{"formula": "triclinic HgGaAlTe2SSe", "sg": "P1, No. 1", "xc": "optB86b-vdW", "remark": "doubtful: it includes the strain energy of another functional's geometry", "E_form [eV/atom]": -0.5}
{"formula": "trigonal Ti2V", "sg": "P-3m1, No. 164", "xc": "DFT-LDA", "E_form [eV/atom]": 0.1}
{"formula": "rhombohedral Tl2Ga2SSe3", "sg": "R3m, No. 160", "xc": "r²SCAN+D3(BJ)", "E_form [eV/atom]": -0.4}
{"formula": "tetragonal SmIr2Ge2", "sg": "I4/mmm, No. 139", "xc": "MACE-MPA-0 (machine-learned potential)", "E_form [eV/atom]": -0.8}
{"formula": "tetragonal SiGe3", "sg": "I-42d, No. 122", "xc": "SevenNet-l3i5 (machine-learned potential)", "E_form [eV/atom]": 0.0}
{"formula": "rhombohedral YSc2N", "sg": "R-3m, No. 166", "xc": "GGA-PBEsol", "E_form [eV/atom]": -1.0}
{"formula": "orthorhombic CaSn4S5", "sg": "Immm, No. 71", "xc": "r²SCAN", "E_form [eV/atom]": -0.8}
{"formula": "Ir2Ni2GeSi", "sg": "P4mm", "xc": "RPA@PBEsol", "remark": "doubtful: it includes the strain energy of another functional's geometry", "E_form [eV/atom]": -0.3}
{"formula": "ScSbCo2O6", "sg": "R3", "xc": "HSE", "remark": "not the ground state", "E_form [eV/atom]": -2.1}
{"formula": "tetragonal Hf5Pd3", "sg": "P4/mmm, No. 123", "xc": "SevenNet-0 (machine-learned potential)", "E_form [eV/atom]": -0.6}
{"formula": "hexagonal AlLaSn", "sg": "P63/mmc, No. 194", "xc": "HSE", "E_form [eV/atom]": -0.7}
{"formula": "tetragonal WRu2Cu", "sg": "P4/mmm, No. 123", "xc": "RPA@r²SCAN", "remark": "doubtful: it includes the strain energy of another functional's geometry", "E_form [eV/atom]": 0.2}
{"formula": "tetragonal HfZr2RuN4", "sg": "I4/mmm, No. 139", "xc": "PET-OMat-S (machine-learned potential)", "E_form [eV/atom]": -1.2}
{"formula": "Cd5SnS5Te", "sg": "P3m1", "xc": "TM", "E_form [eV/atom]": -0.5}
{"formula": "cubic MoZn6", "sg": "Fm-3m, No. 225", "xc": "PET-MAD-S 1.6 (machine-learned potential)", "E_form [eV/atom]": 0.0}
{"formula": "CuIn2PSe2", "sg": "I-4m2", "xc": "HSE", "E_form [eV/atom]": -0.5}
{"formula": "orthorhombic AuPdSn", "sg": "Imm2, No. 44", "xc": "vdW-DF3-opt2", "remark": "doubtful: it includes the strain energy of another functional's geometry", "E_form [eV/atom]": -0.2}
{"formula": "monoclinic GaAlP2", "sg": "P2/m, No. 10", "xc": "PBEsol+D4", "E_form [eV/atom]": -0.3}
{"formula": "trigonal SrHgAsH", "sg": "P3m1, No. 156", "xc": "r²SCAN", "E_form [eV/atom]": -0.6}
{"formula": "SrIn2S2Se2", "sg": "Cccm", "xc": "GGA-PBEsol", "E_form [eV/atom]": -1.0}
{"formula": "rhombohedral BaCaSe2O6", "sg": "R-3, No. 148", "xc": "r²SCAN+D3(BJ)", "E_form [eV/atom]": -2.0}
{"formula": "tetragonal K2TlInCl8", "sg": "I-4, No. 82", "xc": "GGA-PBEsol", "E_form [eV/atom]": -1.3}
{"formula": "trigonal ScAl5N6", "sg": "P31m, No. 157", "xc": "r²SCAN", "E_form [eV/atom]": -1.7}
{"formula": "Zr2TaNb5Se12", "sg": "P1", "xc": "WC", "remark": "doubtful: it includes the strain energy of another functional's geometry", "E_form [eV/atom]": -0.9}